First-principles data

formula, space group, system, functional, remark, result
zinc vanadium oxide Zn4V2O9, #4, "Cl-for-O substitution, Wyckoff 2a (0.01, 0.18, 0.08), at the chemical potential limit that most favors the defect", r2SCAN with HSE06 band edges, further charges may be stable, formation energy with Fermi level in mid gap 0.65 eV
calcium platinum silicide Ca2Pt5Si2, #123, -, r2SCAN meta-GGA, -, field gradient Vzz (Si) 0.76 ×10²¹ V/m²
Cs2CoPu3O12, P-1, -, r2SCAN+U, -, volume 17.4 Å³ per atom
intermetallic Mn2CoAl3, #123, -, r2SCAN + spin-orbit coupling, -, "orbital moments (spins along c, Mn) 0.018 μB; orbital moments (spins along c, Co) 0.010 μB; orbital moments (spins along a, Mn) 0.012 μB; orbital moments (spins along a, Co) 0.016 μB"
P6222 NbSi2(0001) on I41md NbAs(001), -, -, r2SCAN+rVV10, the work of separation and contact potential missed their lab checks, work of separation 2.66 J/m²; contact potential -0.23 eV
intermetallic CoPt3, #44, -, r2SCAN meta-GGA, -, states at the Fermi level 0.98 per eV per atom
intermetallic Sr6NiCu, #163, -, r2SCAN meta-GGA, -, field gradient Vzz (Sr) -4.84 ×10²¹ V/m²; field gradient's asymmetry (Sr) 0.30; quadrupole coupling size (Sr) 35.7 MHz; highest NQR line (Sr) 5.91 MHz; field gradient Vzz (Cu) 0.71 ×10²¹ V/m²; field gradient's asymmetry (Cu) 0.00
Y2Ir2Zn15, R-3m, 193Ir Mössbauer spectrum, r2SCAN meta-GGA, -, quadrupole splitting (Ir) -0.26 mm/s
palladium manganese silicide Pd2MnSi, #63, -, r2SCAN + spin-orbit coupling, -, "orbital moments (spins along c, Mn) 0.009 μB; orbital moments (spins along c, Si) 0.000 μB; orbital moments (spins along a, Pd) 0.009 μB; orbital moments (spins along a, Mn) 0.014 μB; orbital moments (spins along a, Si) -0.002 μB"
P2S7, #2, positive charge carriers (holes), r2SCAN + spin-orbit coupling, -, highest power factor over relaxation time (900 K) 18 ×10¹⁰ W/(m K² s)
thulium iridium boride TmIr3B2, #191, 193Ir Mössbauer parameters, r2SCAN meta-GGA, -, quadrupole splitting (Ir) 2.77 mm/s; field gradient Vzz (Ir) 17.2 ×10²¹ V/m²; field gradient's asymmetry (Ir) 0.51
Sc3Ir2Ga3, P-62m, -, r2SCAN meta-GGA, -, quadrupole coupling size (Ir) 494 MHz; highest NQR line (Ir) 247 MHz
intermetallic MgHfPt2Al2, #164, -, r2SCAN meta-GGA, -, quadrupole coupling size (Hf) 568 MHz; highest NQR line (Hf) 122 MHz; field gradient Vzz (Pt) 31.3 ×10²¹ V/m²; field gradient's asymmetry (Pt) 0.00
intermetallic Ta5VIr2, #115, 193Ir Mössbauer parameters, r2SCAN meta-GGA, -, quadrupole splitting (Ir) 0.79 mm/s; field gradient Vzz (Ir) 5.09 ×10²¹ V/m²; field gradient's asymmetry (Ir) 0.11
intermetallic ZrAu2Zn8, #71, -, r2SCAN meta-GGA, -, field gradient Vzz (Au) -12.3 ×10²¹ V/m²; field gradient's asymmetry (Au) 0.26
Ba5Sn2Sb, I4/mcm, -, r2SCAN meta-GGA, -, "electrons per atom (filled shells, Sb 5s) 1.8; band centre from the valence band top (filled shells, Sb 5s) -8.60 eV; electrons per atom (filled shells, Sb 5p) 4.9; band centre from the valence band top (filled shells, Sb 5p) -1.82 eV"
barium iridium oxide Ba3IrO6, #225, -, r2SCAN + spin-orbit coupling, -, "orbital moments (spins along c, Ir) -0.019 μB; orbital moments (spins along c, O) 0.011 μB; orbital moments (spins along [110], Ir) -0.020 μB; orbital moments (spins along [110], O) 0.011 μB"
Ba2BiSbO6, #148, "Pb-for-Bi substitution, under the most favorable growth conditions for the defect", r2SCAN with HSE06 band edges, -, formation energy with Fermi level in mid gap -0.43 eV
intermetallic Ba4PdAu, #123, 197Au Mössbauer parameters, r2SCAN meta-GGA, -, quadrupole splitting (Au) 0.33 mm/s; field gradient Vzz (Au) 3.10 ×10²¹ V/m²; field gradient's asymmetry (Au) 0.00
AuOF, R-3, "F on O's site, in equilibrium with the phases into which the crystal would decompose", r2SCAN with HSE06 band edges, -, formation energy with Fermi level in mid gap 1.16 eV
intermetallic SrAu3Bi3, #176, -, r2SCAN+rVV10, -, field gradient Vzz (Au) 22.1 ×10²¹ V/m²; field gradient's asymmetry (Au) 0.28
HgCdSe2, P3m1, holes, HSE06 + spin-orbit coupling, -, Seebeck coefficient at 300 K (doping 1e+18 per cm³) 460 μV/K; Seebeck coefficient at 300 K (doping 1e+19 per cm³) 274 μV/K; Seebeck coefficient at 300 K (doping 1e+20 per cm³) 125 μV/K; Seebeck coefficient at 300 K (doping 1e+21 per cm³) 38 μV/K
intermetallic CrPd2Pt9, #123, -, r2SCAN + spin-orbit coupling, -, "orbital moments (spins along c, Pd) -0.011 μB; orbital moments (spins along a, Pd) -0.016 μB"
PX-phase PbTiO3, -, "Al-for-Ti substitution, under the most favorable growth conditions for the defect", r2SCAN with HSE06 band edges, further charges may be stable, formation energy with Fermi level at valence band top (charge 0) 1.35 eV